Calculated properties

Formula  System  Theory  Remark  Activation energy from the adsorbed reactant [eV]
reaction Ru(CH3C(O)CHC(CH2)O)(acac)(CO)2* → Ru(acac)(CO)2* + CH3C(O)CHC(CH2)O* on Ru(10-11)  acac: acetylacetonate  optB88-vdW//rev-vdW-DF2  the same calculation in rev-vdW-DF2 missed its lab check; close to its periodic image, so may depend on the cell's size  0.54
surface reaction MoO2Br2_ads → MoO2Br_ads + Br_ads on Mo(110) with 10.7 × 10¹⁴ cm⁻² of preadsorbed NH  A = 1.12 nm²  r2SCAN+rVV10//rev-vdW-DF2  the same calculation in rev-vdW-DF2 missed its lab check on clean surfaces' barriers; the layer rearranges into a higher form than its reference, and a lower one may exist; the barrier may be far too high, as the path may not begin at the reactant's lowest pose; the saddle has no imaginary mode on a rigid slab  0.87